Task: estimate the r²SCAN result for an O atom (neighbours Ga at 1.85 Å (which has 4 O), Ga at 1.86 Å (4 O), In at 2.21 Å (5 O); 2.96 Å from the defect) at an O vacancy holding one H (charge +1; as H on metal; the missing O was bonded to 2 In and 1 Ga; nearest metals Ga at 2.0 Å, In at 2.1 Å, In at 2.7 Å, Ga at 3.0 Å and Zn at 3.3 Å) in low-density a-InGaZnO₄ model with ρ = 5.53 g·cm⁻³ (remark: such values missed their lab check; a learned potential made the glass).
Answer: ¹⁷O quadrupole coupling C_Q (eQV_zz/h) 4.69 MHz and EFG tensor asymmetry 0.67

Task: estimate the r²SCAN result for an O atom (bonded to 1 Ga and 2 Zn; 3.70 Å from the defect) at an O vacancy (charge +2; the missing O was bonded to 4 Zn; nearest metals Zn at 2.1 Å, Zn at 2.4 Å, Zn at 2.5 Å, Zn at 2.9 Å and Ga at 3.0 Å) in amorphous Ga-Zn oxide (Ga:Zn = 1:2) (remark: such values missed their lab check; a learned potential made the glass; includes a lasting rearrangement of the glass).
Answer: ¹⁷O quadrupole coupling C_Q (eQV_zz/h) 6.27 MHz and EFG tensor asymmetry 0.54

Task: estimate the LAK on r2SCAN geometries result for an O atom (bonded to 1 In, 2 Ga and 1 Zn at 1.91 to 2.62 Å) in amorphous In-Ga-Zn-O (In:Ga:Zn = 2:1:1) (undefected host, quenched structure no. 6) (remark: such values missed their lab check; a learned potential made the glass).
Answer: ¹⁷O quadrupole coupling C_Q (eQV_zz/h) 2.75 MHz

Q: What does r2SCAN with semicore states give for an O atom (bonded to 1 In and 2 Ga at 1.82 to 2.36 Å) in amorphous In-Ga-Zn-O (In:Ga:Zn = 1:3:2) (undefected host, quenched structure no. 4) (remark: such values missed their lab check; a learned potential made the glass; the sign means little, as η is near 1)?
A: The ¹⁷O quadrupole coupling C_Q (eQV_zz/h) is -4.76 MHz.

Q: What does HSE06 on r2SCAN geometries give for an O atom (bonded to 2 In and 1 Ga; 3.94 Å from the defect) at an O vacancy (charge 0; the missing O was bonded to 3 In; nearest metals In at 1.8 Å, In at 2.2 Å, In at 2.3 Å, In at 2.8 Å and Ga at 3.8 Å) in amorphous ternary oxide containing indium and gallium in a mole ratio of 3 to 1 (remark: such values missed their lab check; a learned potential made the glass)?
A: The ¹⁷O quadrupole coupling C_Q (eQV_zz/h) is 5.08 MHz.

Q: What does HSE06 on r2SCAN geometries give for an O atom (bonded to 1 In and 2 Ga; 2.17 Å from the defect) at interstitial H (charge +1; as a hydroxyl; nearest metals Ga at 2.4 Å, Zn at 2.4 Å, Ga at 2.6 Å, In at 2.9 Å and Ga at 3.1 Å) in amorphous In-Ga-Zn-O (In:Ga:Zn = 1:3:6) (remark: such values missed their lab check; a learned potential made the glass)?
A: The ¹⁷O quadrupole coupling C_Q (eQV_zz/h) is 4.43 MHz.

Q: What does HSE06 on r2SCAN geometries give for an O atom (bonded to 1 In, 1 Ga and 1 Zn at 1.81 to 2.34 Å) in amorphous In-Ga-Zn-O (In:Ga:Zn = 1:1:4) (undefected host, quenched structure no. 4) (remark: such values missed their lab check; a learned potential made the glass)?
A: The ¹⁷O quadrupole coupling C_Q (eQV_zz/h) is 4.91 MHz.

Task: estimate the LAK on r2SCAN geometries result for an O atom (bonded to 3 Ga; 2.45 Å from the defect) at an O vacancy (charge 0; the missing O was bonded to 3 Ga; nearest metals Ga at 1.5 Å, Ga at 1.6 Å, Ga at 2.5 Å, Ga at 3.3 Å and Ga at 3.3 Å) in a-Ga₂O₃ (remark: such values missed their lab check; a learned potential made the glass).
Answer: ¹⁷O quadrupole coupling C_Q (eQV_zz/h) 6.01 MHz